Q: What does PET-OMAD-S (machine-learned potential) give for ordered Sr0.75Ca0.25Pb3 in Im-3m?
A: The Debye temperature from elastic constants is 136.5 K.

Task: estimate the PBE result for a (100) film of CoAl6 (about 9 Å thick ({310} on the underlying cubic axes), with Fe for the outermost Al).
Answer: average nearest-neighbor distance 2.473 Å, thickness d from the bottommost to the topmost atom 6.314 Å and minimum distance d_min from a substitution site to any atom in the rest of the slab 2.380 Å